First-principles data

formula  method  remark  result
CH2CHO/W(110)  optB88-vdW//rev-vdW-DF2  the same calculation in rev-vdW-DF2 missed its lab check  formation energy (against CH4(g), H2O(g) and H2(g)) 0.59 eV
adsorbed Mo(NH2)(OH) on β-phase Mo2N(001) with a mixed Mo–N termination  r2SCAN+rVV10//rev-vdW-DF2  the same calculation in rev-vdW-DF2 missed its lab check; the program warned about an electronic state  formation energy (against Mo(s), NH3(g), H2O(g) and H2(g)) -1.65 eV